First-principles data

| compound | symmetry | case | method | remark | result |
|---|---|---|---|---|---|
| In/Mg(0001) (single adatom) | - | - | transition-state theory on PBEsol with r²SCAN+rVV10's prefactor | the same calculation in r2SCAN+rVV10 missed its lab check on barriers; only a scale, as the barrier is under 3 kT | rate per path of hopping in the easiest direction (25 °C) 6e+11 s⁻¹; rate per path of hopping in the easiest direction (100 °C) 6.3e+11 s⁻¹; rate per path of hopping in the easiest direction (250 °C) 6.7e+11 s⁻¹; rate per path of hopping in the easiest direction (400 °C) 6.9e+11 s⁻¹ |
| beta-Ga2O3 | - | Fe substitutional on Ga neighboring a N substitutional on O, charge +1, spin 5/2, on the Ga site with 6 O at a mean 2.00 Å and the O site with 3 Ga at a mean 1.87 Å, about Cs symmetry, nucleus: Fe with 5 O at 1.94 to 2.13 Å and 1 N at 2.09 Å, part of the defect and with the most spin | PBEsol on HSE06 geometries | - | net spin on the atom (in its Voronoi cell) 4.011 electrons |
| wurtzite GaN | P63mc | interstitial Ta atom, total magnetization (μB): 1 for q = +2, 0 for q = +1, metastable minimum for q = +1 | DD-r²SCAN | the same atoms are lower as another defect; a lower electronic state was found | mass-weighted displacement ΔQ between the charge states (+2/+1) 6.09 amu^½ Å; largest displacement of an atom between the charge states (+2/+1) 0.56 Å |
| bare monoclinic WO3(001) | - | etch step *W + *OH + HF(g) → *W-F + H2O(g) (HF turning OH into H2O; once the site has reacted with 1 HF), 1.08 nm² cell | r²SCAN+rVV10 | - | length of the new W-F bond in the product 1.90 Å |
| I-covered (7.7 per nm²) rearranged C54-TiSi2(001), starting from the bare surface | - | removal of one surface atom as SiI4(g), 1.57 nm² supercell | r²SCAN+rVV10 | not checked against measurements; a rebuilt layer, which a real surface needn't reach; an upper bound | removal energy (at the easiest site found, with any ligands taken from the surface) 2.04 eV |
| amorphous SiO2 bearing F, in a rearranged configuration | - | one impact of a neutral 5 eV O atom, projectile launched perpendicular to the surface, aimed to miss fluorine 1.4 Å deep by 0.56 Å and silicon 2.3 Å deep by 0.92 Å, 0 K substrate, depths taken from the highest host atom, negative above it | r²SCAN molecular dynamics | the total energy wasn't well conserved; one trajectory, not a mean; a learned potential made the glass | kinetic energy of the projectile (at 72.8 fs) 0.21 eV; kinetic energy of the projectile (at 88.6 fs) 0.62 eV; kinetic energy of the projectile (at 114.9 fs) 0.43 eV; kinetic energy of the projectile (at 139.1 fs) 0.58 eV; kinetic energy of the projectile (at 220.1 fs) 0.22 eV; kinetic energy of the projectile (at 261.8 fs) 0.22 eV |
| monoclinic HfO2 | P21/c | interstitial Au | DD-RSH-CAM | this charge state isn't settled | distance from the Au atom to its nearest neighbour, Hf (charge -5) 2.50 Å |
| TiAlN2 | I41/amd | Br migration by the interstitial mechanism, at rest Br takes a site of N and pushes that atom out | PBEsol on rescaled r²SCAN geometries | not checked against measurements; the small cell strains the interstitial, raising its energy; the small cell strains the saddle, raising its energy; a lower path may have been missed; by separate channels that join only at a higher energy | migration barrier for diffusion within the (001) plane (without zero-point energy) 4.07 eV; migration barrier for diffusion within the (001) plane (with zero-point energy from r2SCAN) 4.06 eV |